Simulation summary

ωB97M(2)//PBE0-D3(BJ) gives the gas-phase reaction Ir(C5Me5)(C2H4)2 → Ir(C2H4)2 + C5Me5 (remark: not checked against measurements; far from the other functionals) a bond strength as the dissociation enthalpy at T = 298 K of 410.4 kJ mol⁻¹.
ωB97M-V//PBE0-D3(BJ) gives the gas-phase reaction ReF2 → ReF + F (remark: a ground state's spin is unsure) a bond strength as the dissociation enthalpy at T = 298 K of 525.2 kJ mol⁻¹, a ΔG_rxn at 298 K and 1 bar of 487 kJ mol⁻¹, a ΔG_rxn at 500 K and 1 bar of 461 kJ mol⁻¹ and a ΔG_rxn at 700 K and 1 bar of 434 kJ mol⁻¹.
PBE0-D3(BJ) gives the gas-phase reaction Al(CF3)3 → Al(CF3)2 + CF3 (remark: not checked against measurements) a bond strength as the dissociation enthalpy at T = 298 K of 288.0 kJ mol⁻¹ and a ΔS_rxn at 298 K and 1 bar of 183 J/(mol K).
r²SCAN-D4//PBE0-D3(BJ) gives the gas-phase reaction SrI2 → SrI + I (remark: not checked against measurements) a bond strength as the dissociation enthalpy at T = 298 K of 349.3 kJ mol⁻¹.
r²SCAN-D4//PBE0-D3(BJ) predicts that the gas-phase reaction ScCl2(NEt2) → ScCl2 + NEt2 (remark: not checked against measurements) has a bond strength as the dissociation enthalpy at T = 298 K of 357.7 kJ mol⁻¹.
ωB97M-V//PBE0-D3(BJ) predicts that the gas-phase reaction PbH2 → PbH + H (remark: spin-orbit coupling is treated only roughly) has a bond strength as the dissociation enthalpy at T = 298 K of 209.8 kJ mol⁻¹, a ΔG_rxn at 298 K and 1 bar of 181 kJ mol⁻¹, a ΔG_rxn at 500 K and 1 bar of 160 kJ mol⁻¹ and a ΔG_rxn at 700 K and 1 bar of 139 kJ mol⁻¹.
ωB97M(2)//PBE0-D3(BJ) predicts that the gas-phase reaction WCl5I → WCl5 + I (remark: spin-orbit coupling is treated only roughly) has a bond strength as the dissociation enthalpy at T = 298 K of 71.1 kJ mol⁻¹.
PBE0-D3(BJ) predicts that the gas-phase reaction HfF2Cl2 → HfFCl2 + F (remark: not checked against measurements) has a bond strength as the dissociation enthalpy at T = 298 K of 646.1 kJ mol⁻¹ and a ΔS_rxn at 298 K and 1 bar of 142 J/(mol K).
ωB97M(2)//PBE0-D3(BJ) predicts that the gas-phase reaction Te(vinyl)Cl → TeCl + vinyl (remark: not checked against measurements; spin-orbit coupling is treated only roughly) has a bond strength as the dissociation enthalpy at T = 298 K of 261.8 kJ mol⁻¹.
CCSD(T)//PBE0-D3(BJ) predicts that the gas-phase reaction Ge(tfac)2 → Ge(tfac) + tfac (tfac: trifluoroacetylacetonato) (remark: not checked against measurements) has a bond strength as the dissociation enthalpy at T = 298 K of 329.1 kJ mol⁻¹.
ωB97M-V//PBE0-D3(BJ) predicts that the gas-phase reaction BMeF2 → BMeF + F (remark: not checked against measurements) has a bond strength as the dissociation enthalpy at T = 298 K of 722.3 kJ mol⁻¹, a ΔG_rxn at 298 K and 1 bar of 679 kJ mol⁻¹, a ΔG_rxn at 500 K and 1 bar of 650 kJ mol⁻¹ and a ΔG_rxn at 700 K and 1 bar of 620 kJ mol⁻¹.
ωB97M(2)//PBE0-D3(BJ) predicts that the gas-phase reaction V(NtBu)(NEt2)3 → V(NtBu)(NEt2)2 + NEt2 (remark: not checked against measurements; far from the other functionals) has a bond strength as the dissociation enthalpy at T = 298 K of 321.1 kJ mol⁻¹.
ωB97M(2)//PBE0-D3(BJ) predicts that the gas-phase reaction Zr(nPr)(NMe2)3 → Zr(NMe2)3 + nPr (remark: not checked against measurements) has a bond strength as the dissociation enthalpy at T = 298 K of 292.8 kJ mol⁻¹.
PBE0-D3(BJ) predicts that the gas-phase reaction Co(MeCp)(C2H4)2 → Co(C2H4)2 + MeCp (remark: not checked against measurements) has a bond strength as the dissociation enthalpy at T = 298 K of 258.2 kJ mol⁻¹ and a ΔS_rxn at 298 K and 1 bar of 223 J/(mol K).
PBE0-D3(BJ) predicts that the gas-phase reaction SiH3(nBu) → SiH3 + nBu has a bond strength as the dissociation enthalpy at T = 298 K of 340.9 kJ mol⁻¹ and a ΔS_rxn at 298 K and 1 bar of 178 J/(mol K).
ωB97M(2)//PBE0-D3(BJ) predicts that the gas-phase reaction BCl3(py) → BCl3 + pyridine (py: pyridine) (remark: this method missed its lab check) has a bond strength as the dissociation enthalpy at T = 298 K of 114.4 kJ mol⁻¹.